* intermediate structure of antiparallel bilayer HfS2 halfway between its AbC-AcB and AbC-BaC states, sites lettered from the bottom, anions in capitals, doped by two symmetric gates, carriers at 300 K, atoms held fixed: r2SCAN+rVV10 (remark: not checked against measurements) electronic free energy relative to AbC AcB stacking with 3×10¹³ electrons per cm² 11.56 meV per unit cell
* an antiparallel bilayer of SnSe2 midway between AbC AcB and AbC BaC stacking, sites lettered from the bottom, anions in capitals, doped by two symmetric gates, carriers at 300 K, atoms held fixed: LDA (remark: not checked against measurements) electronic free energy relative to AbC AcB stacking with 3×10¹³ electrons per cm² 26.03 meV per unit cell